First-principles data

hybrid DFT (HSE06) run on CdCu2GeTe4 (space group I-42m), ε_[001] = +1%, uniaxial finished: calculated direct gap E_g,dir = 0.673 eV
DFT (r2SCAN) run on KSbI4 (space group C2/m) (remark: doubtful) finished: CBM effective mass = 0.68 mₑ
DFT (LDA) run on HgGe2SnSe4 (space group Cmmm), cell parameters taken from HgGe2SnS4 finished: near-Fermi-level density of states (DOS, window half-width ≈ 0.2 eV) = 0.292 states/eV per atom
PET-OMAD-S (machine-learned potential) run on Ga3Al2P3As2 (space group R3m) (remark: without LO-TO splitting) finished: top zone-centre optical mode = 433 cm⁻¹